First-principles data

According to r2SCAN molecular dynamics, one impact of a neutral 4 eV Xe atom on bare Pt(111) (incident at 45° from the normal, on a line that passes 1.17 Å from Pt at the top and 1.94 Å from Pt at the top, slab at 0 K) (remark: one trajectory, not a mean) has a depth of the lowest point of the Xe trajectory below the topmost target atom (negative above it) of -1.99 Å, a r_min(projectile–Pt) over the trajectory of 2.30 Å and a peak recoil kinetic energy of any single Pt atom in the slab of 0.68 eV.